Within r2SCAN+rVV10, RbBi2 in Fd-3m is found to have a Drude plasma energy ħΩ_p of 6.54 eV, a √⟨v_F²⟩ of 12.1 ×10⁵ m/s and a ρ_0λ product of 14.4 ×10⁻¹⁶ Ω m².